Computed values

Compound	Symmetry	Case	Method	Minimum C–S interatomic distance in charge state -1 [Å]	Minimum C–S interatomic distance in charge state -2 [Å]
3R-molybdenum disulphide	R3m	C interstitial	r²SCAN+rVV10	1.66	1.68